DFT results

| formula | space group | case | method | result |
|---|---|---|---|---|
| TiGeO4 | Cmmm | Cr on Ti's site | the study of a defect (r²SCAN, against HSE06's band edges) | defect formation energy at mid-gap under the most favorable growth conditions 0.20 eV |
| Sr2Cu2ZnO2S2 | I4/mmm | v_{O} center | the study of a defect (r²SCAN, against HSE06's band edges) | defect formation energy at mid-gap under the most favorable growth conditions 1.64 eV |
| SrCaMgP2 | Cmc21 | Ag_{i} center | the study of a defect (r²SCAN+rVV10, against HSE06's band edges) | defect formation energy at mid-gap under the most favorable growth conditions 0.55 eV; ΔEf of the interstitial (EF at mid-gap, μ of the pure element) 0.55 eV |
| Ag2MgSiTe4 | I-42m | H_{i} center | the study of a defect (r²SCAN+rVV10, against HSE06's band edges) | defect formation energy at mid-gap under the most favorable growth conditions 1.52 eV |
| CdAs2O6 (cadmium metaarsenate) | P-31m | Ge_{As} center | the study of a defect (r²SCAN+rVV10, against HSE06's band edges, with one trapped carrier's self-interaction removed) | defect formation energy at mid-gap under the most favorable growth conditions 1.16 eV |
| zinc-blende InAs | F-43m | Fe on In's site | the study of a defect (r²SCAN+rVV10, against HSE06's band edges) | defect formation energy at mid-gap under the most favorable growth conditions 1.05 eV |
| TiSn7O16 | Immm | Au_{i} center | the study of a defect (r²SCAN, against HSE06's band edges) | defect formation energy at mid-gap under the most favorable growth conditions 4.77 eV; gold interstitial defect formation energy relative to the pure element, with the Fermi level at midgap 4.77 eV |
| ZnAlAsSe | R3m | Pb on As's site | the study of a defect (r²SCAN, against HSE06's band edges, with one trapped carrier's self-interaction removed) | defect formation energy at mid-gap under the most favorable growth conditions 2.01 eV |
| orthorhombic germanium disulfide | Fdd2 | Br_{i} center | the study of a defect (r²SCAN, against HSE06's band edges) | defect formation energy at mid-gap under the most favorable growth conditions 2.09 eV; ΔEf of the interstitial (EF at mid-gap, μ of the pure element) 1.01 eV |
| InAsS4 | I-4 | Sn_{In} center | the study of a defect (r²SCAN+rVV10, against HSE06's band edges) | defect formation energy at mid-gap under the most favorable growth conditions 0.56 eV |
| Ga3AlP4 | P-43m | Zn_{Al} center | the study of a defect (r²SCAN, against HSE06's band edges) | defect formation energy at mid-gap under the most favorable growth conditions -0.04 eV |
| MgBeSi2P4 | I-4 | B on Si's site | the study of a defect (r²SCAN, against HSE06's band edges, with one trapped carrier's self-interaction removed) | defect formation energy at mid-gap under the most favorable growth conditions 1.50 eV |
| La3Ga5SnO14 | P321 | interstitial Cu | the study of a defect (r²SCAN, against HSE06's band edges) | defect formation energy at mid-gap under the most favorable growth conditions 1.52 eV; copper interstitial defect formation energy relative to the pure element, with the Fermi level at midgap 1.52 eV |
| ZnAlPSe | R3m | Si_{P} center | the study of a defect (r²SCAN, against HSE06's band edges, with one trapped carrier's self-interaction removed) | defect formation energy at mid-gap under the most favorable growth conditions 0.95 eV |
| hexagonal GST-147 | P-3m1 | Co_{i} center | the study of a defect (r²SCAN+rVV10, against HSE06's band edges) | defect formation energy at mid-gap under the most favorable growth conditions 1.65 eV; ΔEf of the interstitial (EF at mid-gap, μ of the pure element) 1.20 eV |
| Tm2S3 | P21/m | Zn on Tm's site | the study of a defect (r²SCAN, against HSE06's band edges, with one trapped carrier's self-interaction removed) | defect formation energy at mid-gap under the most favorable growth conditions 0.84 eV |